First-principles data

Within DFT (PBEsol), Al4GaAs5 in Imm2 is found to have a bulk modulus of 72 GPa.
IrPt₃ in Pmmm was studied in PET-OMAD-S (machine-learned potential), where its bulk modulus equals 293 GPa.
Within DFT (LDA), Nb6RhAu in Pm-3 is found to have a bulk modulus of 221 GPa.
ordered Hg₀.₄Zn₀.₆S₀.₆Te₀.₄ in R3m was studied in PET-OMAD-S (machine-learned potential), where its bulk modulus equals 54 GPa.
Within PET-MAD-S 1.6 (machine-learned potential), Ca4AuCu in I422 is found to have a bulk modulus of 34 GPa.
Y₂RuMg in P4/mmm was studied in MACE-MPA-0 (machine-learned potential), where its bulk modulus equals 41 GPa.
Within DFT (LDA), MoGeSi in I4mm is found to have a bulk modulus of 206 GPa.
HfGe2Si3N8 in R-3m was studied in DFT (PBEsol), where its bulk modulus equals 244 GPa.
CaRh₂GaSi in I4mm was studied in hybrid DFT (HSE06), where its bulk modulus equals 109 GPa.
Within PET-OMat-S (machine-learned potential), CrZnAl₂ in I4̄m2 is found to have a bulk modulus of 135 GPa.
Within PET-OMat-S (machine-learned potential), LuMgNO in P4/mmm is found to have a bulk modulus of 159 GPa.
CoPt₃Al₄ in R3 was studied in PET-OMat-S (machine-learned potential), where its bulk modulus equals 175 GPa.
YZrLi2 in Fm-3m was studied in DFT (PBEsol), where its bulk modulus equals 43 GPa.
Within DFT (PBEsol), ordered K₀.₅Li₀.₅TaO₃ in Pmm2 is found to have a bulk modulus of 176 GPa.
ordered GaTe₀.₂₅Se₀.₇₅ in Pm was studied in PET-OMAD-S+D3(BJ) (machine-learned potential), where its bulk modulus equals 36 GPa.
Within SevenNet-0 (machine-learned potential), Ba₂IrAuN in P4/mmm is found to have a bulk modulus of 46 GPa.